Computed values

monoclinic Cu₂SiTe₃ (space group Cm)
functional: DFT-r2SCAN
density of states within about 0.4 eV of the Fermi level: 0.157 states/eV per atom

trigonal Fe₇Co₂ (space group P3̄m1)
functional: MEAM (force field)
bulk modulus: 193 GPa

orthorhombic La₃YPtCu₃ (space group Pmm2)
functional: vdW-DF2
density of states within about 0.4 eV of the Fermi level: 1.008 states/eV per atom
energy of mixing from Y4PtCu3 and La4PtCu3 in the Pmm2 structure: 10.68 meV/atom

tetragonal Ti₂Rh (space group I4/mmm)
functional: BLYP
density of states within about 0.4 eV of the Fermi level: 0.672 states/eV per atom

orthorhombic CaY₂Se₄ (space group Imma)
functional: HSEsol+SOC
computed smallest direct gap: 1.735 eV
hole mass (harmonic mean over directions): 0.524 m_e

BaSrMg4 (space group F-43m), neutral Ba vacancy, 24-atom cell
functional: vdW-DF-cx
density of states within about 0.4 eV of the Fermi level: 0.825 states/eV per atom

monoclinic BaSr₃Cu₂As₂O₂ (space group Pm)
functional: DFT-PBEsol
volume: 21 Å³/atom

monoclinic BaMnAs₂O₈ (space group C2/m), neutral hydrogen interstitial defect, 36-atom supercell
functional: DFT-HSE06
remark: not the ground state
largest shift of a host atom: 0.437 Å